With r²SCANh, we obtain for Ga7In6Ag14TlO28 [No. 147] a theoretical band gap of 1.49 eV.
Calculations on ZnCaO2 [No. 166] with HSEsol yield a theoretical E_g (direct) of 4.50 eV, a calculated density of 3.66 g/cm³ and an energy relative to competing phases of 206 meV per atom.
Calculations on MgZn4Se5 [Imm2] with r2SCAN meta-GGA yield a shear modulus of 27 GPa and an E of 71 GPa.
Calculations on nickel beryllide [No. 221] with r2SCAN meta-GGA yield a mean atomic volume of 8.7 A^3/atom.